Simulation summary

| formula | symmetry | theory | result |
|---|---|---|---|
| V3OF7 | C2221 | r2SCAN+U shifted to the HSE06 gap | na(589 nm) 1.58; refractive index for 589 nm light polarised parallel to the b-axis 1.64; refractive index nc at 589 nm 3.18 |
| Zr₃PdAl₃Ge₂ | P-62m, #189 | r2SCAN | Pd–Al nearest-neighbor distance 2.56 Å; Al–Ge nearest-neighbor distance 2.64 Å; Zr–Pd nearest-neighbor distance 2.81 Å |
| Rb₃LiTl₂I₆ | C2/m, #12 | r2SCAN+rVV10 | Li–I nearest-neighbor distance 3.15 Å; Tl–I nearest-neighbor distance 3.47 Å; Rb–I nearest-neighbor distance 3.56 Å |
| La₈Ga₂Ti₂O₁₉ | Pm, #6 | r2SCAN | number of 4p electrons per gallium atom in filled states 0.8; DOS-weighted average of E − E_VBM over occupied Ga 4p states -2.89 eV; number of 3d electrons per titanium atom in filled states 2.0; DOS-weighted average of E − E_VBM over occupied Ti 3d states -2.97 eV; number of 2p electrons per oxygen atom in filled states 4.8; DOS-weighted average of E − E_VBM over occupied O 2p states -1.82 eV |
| La2Ni2Zn | P4/mbm | r2SCAN | orbital-resolved DOS at EF for La 5d (eV⁻¹ per La atom) 0.78; orbital-resolved DOS at EF for La 4f (eV⁻¹ per La atom) 0.089; orbital-resolved DOS at EF for Ni 3d (eV⁻¹ per Ni atom) 0.31; orbital-resolved DOS at EF for Zn 3d (eV⁻¹ per Zn atom) 0.007 |
| TaNbS | P4/nmm, #129 | r2SCAN | interband imaginary permittivity ε″ at 0.5 eV 85; interband imaginary permittivity ε″ at 0.75 eV 56; interband imaginary permittivity ε″ at 1 eV 46; interband imaginary permittivity ε″ at 1.25 eV 36; interband imaginary permittivity ε″ at 1.5 eV 26; interband imaginary permittivity ε″ at 2 eV 17 |
| SrZnSb | C2/m, #12 | r2SCAN+rVV10 | electron m* (∥ b) 0.25 m0; effective mass mn* for electrons 6° away from the a axis 0.33 m0; effective mass of electrons at an angle of 6° to the normal of the ab plane 2.5 m0 |
| MnTi₄S₈ | C2/m, #12 | r2SCAN | stiffness coefficient c44 59.5 GPa; stiffness coefficient c55 31.3 GPa; stiffness coefficient c66 22.9 GPa; stiffness coefficient c15 -2.2 GPa; stiffness coefficient c25 3.1 GPa; stiffness coefficient c35 -22.3 GPa |